Calculations on subsurface interstitial F under the Al-terminated γ-TiAl(110) surface (indices of the four-atom cell, the most weakly bound atom of an adsorbed layer of 10.2 F atoms/nm² (7 per cell), with the others left on the surface, most stable site 2.15 to 5 Å deep) with rev-vdW-DF2 yield a z(F) − z(top atoms of clean surface) of -2.70 Å, a F–Al NN distance of 1.86 Å, a F–Ti NN distance of 2.15 Å, a nearest-neighbor F–F distance between this atom and the rest of the layer of 4.67 Å and a F Bader charge of -0.99 e.